Calculations on the polar o-phase of ZrO<sub>2</sub> (space group Pca2_1) doped with Mo at 12.5% of cation sites and charge-balanced by vacancies on 6.25% of cation sites (stress-free, single Zr<sub>26</sub>Mo<sub>4</sub>O<sub>64</sub> special quasirandom structure, collective polarization reversal through the nonpolar tetragonal intermediate) with DFT (LDA) (remark: the same calculation in r2SCAN+rVV10 missed its lab check; the tetragonal structure is distorted; real films switch at far lower fields) yield an intrinsic coercive field from the maximum slope of the switching path, forward of 33.1 MV/cm and an intrinsic E<sub>c</sub> from the steepest slope of the path (backward) of 27.9 MV/cm. Calculations on ZrO<sub>2</sub> (polar orthorhombic Pca2₁) doped with Al on 6.25% of the cation sublattice and charge-balanced by vacancies on 1.56% of O sites (biaxially strained (+1%) (111) film, single Zr<sub>30</sub>Al<sub>2</sub>O<sub>63</sub> SQS, coherent polarization reversal by exchange of the polar and nonpolar spacer layers) with DFT-PBEsol (remark: the same calculation in r2SCAN+rVV10 missed its lab check; real films switch at far lower fields) yield an intrinsic coercive field from the maximum slope of the switching path, forward of 5.1 MV/cm and an intrinsic E<sub>c</sub> from the steepest slope of the path (backward) of 2.1 MV/cm. With DFT-PBEsol, we obtain for polar o-phase ZrO<sub>2</sub> with Ce replacing 12.5% of the cations plane by plane, in adjacent cation planes normal to its a axis (mechanically free, Zr<sub>28</sub>Ce<sub>4</sub>O<sub>64</sub> cell, homogeneous polarization reversal along the pathway through the tetragonal polymorph) (remark: the same calculation in r2SCAN+rVV10 missed its lab check; real films switch at far lower fields) an intrinsic coercive field from the maximum slope of the switching path, forward of 6.9 MV/cm and an intrinsic E<sub>c</sub> from the steepest slope of the path (backward) of 7.0 MV/cm. Calculations on layer-ordered wurtzite AlN with Sc on 16.7% of cation sites, all in every second (0001) cation layer (zero stress, Al<sub>40</sub>Sc<sub>8</sub>N<sub>48</sub> supercell, homogeneous polarization switching via the layered hexagonal phase) with DFT-PBEsol (remark: the same calculation in r2SCAN+rVV10 missed its lab check; real films switch at far lower fields) yield an intrinsic coercive field from the maximum slope of the switching path, forward of 18.9 MV/cm and an intrinsic E<sub>c</sub> from the steepest slope of the path (backward) of 19.0 MV/cm. With DFT-r2SCAN, we obtain for polar orthorhombic ZrO<sub>2</sub> containing Ce on 6.25% of the cation sites in a planar arrangement, adjacent cation planes normal to the b axis being filled in turn (homogeneous switching via polar/spacer layer exchange, stress-free Zr<sub>30</sub>Ce<sub>2</sub>O<sub>64</sub> cell) (remark: the same calculation in r2SCAN+rVV10 missed its lab check; real films switch at far lower fields) an intrinsic coercive field from the maximum slope of the switching path, forward of 8.8 MV/cm and an intrinsic E<sub>c</sub> from the steepest slope of the path (backward) of 9.0 MV/cm. With DFT-PBEsol, we obtain for HfO<sub>2</sub> (polar orthorhombic Pca2₁) doped with Sr on 3.12% of the cation sublattice and charge-balanced by vacancies on 1.56% of O sites (uniform cation-plane-crossing switching path through Pbcm (oxygen crosses), (111) film, ε<sub>biax</sub> = -1%, one quasirandom Hf<sub>31</sub>SrO<sub>63</sub> cell) (remark: the same calculation in r2SCAN+rVV10 missed its lab check; real films switch at far lower fields) an intrinsic coercive field from the maximum slope of the switching path, forward of 19.4 MV/cm and an intrinsic E<sub>c</sub> from the steepest slope of the path (backward) of 20.4 MV/cm. With DFT-r2SCAN, we obtain for polar orthorhombic (Pca21) HfO2 with Ba on 3.12% of the cation sites and compensating vacancies on 1.56% of the O sites ((111) film at -2% biaxial strain, one quasi-random Hf31BaO63 cell, uniform polarization reversal with the polar and spacer layers swapping roles) (remark: the same calculation in r2SCAN+rVV10 missed its lab check; real films switch at far lower fields) an intrinsic coercive field from the maximum slope of the switching path, forward of 17.8 MV/cm and an intrinsic E<sub>c</sub> from the steepest slope of the path (backward) of 10.4 MV/cm. With DFT (LDA), we obtain for magnesium-doped wurtzite ZnO (33.3% of cation sites) (ε = +2% (biaxial), (0001) film, Zn<sub>32</sub>Mg<sub>16</sub>O<sub>48</sub> SQS supercell, collective wurtzite-to-wurtzite inversion via the layered-hexagonal geometry) (remark: the same calculation in r2SCAN+rVV10 missed its lab check; real films switch at far lower fields) an intrinsic coercive field from the maximum slope of the switching path, forward of 14.8 MV/cm and an intrinsic E<sub>c</sub> from the steepest slope of the path (backward) of 14.8 MV/cm. Calculations on polar orthorhombic (Pca21) Hf0.5Zr0.5O2 with La on 6.25% of the cation sites and compensating vacancies on 1.56% of the O sites ((001) film at -1% biaxial strain, one quasi-random Hf15Zr15La2O63 cell, uniform polarization reversal with oxygen crossing the cation planes, through Pbcm) with DFT-PBEsol (remark: the same calculation in r2SCAN+rVV10 missed its lab check; real films switch at far lower fields) yield an intrinsic coercive field from the maximum slope of the switching path, forward of 16.9 MV/cm and an intrinsic E<sub>c</sub> from the steepest slope of the path (backward) of 16.5 MV/cm. Calculations on scandium-doped wurtzite GaN (25% of cation sites) (ε = -1% (biaxial), (0001) film, Ga<sub>36</sub>Sc<sub>12</sub>N<sub>48</sub> SQS supercell, collective wurtzite-to-wurtzite inversion via the layered-hexagonal geometry) with DFT-r2SCAN (remark: the same calculation in r2SCAN+rVV10 missed its lab check; real films switch at far lower fields) yield an intrinsic coercive field from the maximum slope of the switching path, forward of 34.3 MV/cm and an intrinsic E<sub>c</sub> from the steepest slope of the path (backward) of 34.5 MV/cm. With DFT (LDA), we obtain for ZrO<sub>2</sub> (polar orthorhombic Pca2₁) doped with Gd on 6.25% of the cation sublattice and charge-balanced by vacancies on 1.56% of O sites (uniform cation-plane-crossing switching path through Pbcm (oxygen crosses), (001) film, ε<sub>biax</sub> = -1%, one quasirandom Zr<sub>30</sub>Gd<sub>2</sub>O<sub>63</sub> cell) (remark: the same calculation in r2SCAN+rVV10 missed its lab check; real films switch at far lower fields) an intrinsic coercive field from the maximum slope of the switching path, forward of 17.4 MV/cm and an intrinsic E<sub>c</sub> from the steepest slope of the path (backward) of 17.3 MV/cm. With DFT-PBEsol, we obtain for HfO<sub>2</sub>:(Gd,Ta) in the polar Pca2₁ phase, on 12.5% and 12.5% of cation sites respectively (stress-free, single Hf<sub>24</sub>Gd<sub>4</sub>Ta<sub>4</sub>O<sub>64</sub> special quasirandom structure, collective polarization reversal through the nonpolar tetragonal intermediate) (remark: the same calculation in r2SCAN+rVV10 missed its lab check; real films switch at far lower fields) an intrinsic coercive field from the maximum slope of the switching path, forward of 11.6 MV/cm and an intrinsic E<sub>c</sub> from the steepest slope of the path (backward) of 13.6 MV/cm.